compound; space group; method; elastic stiffness constant C44 [GPa]
Cd2Cl3Br; P3m1; PET-MAD-S 1.6+D3(BJ) (machine-learned potential); 6.71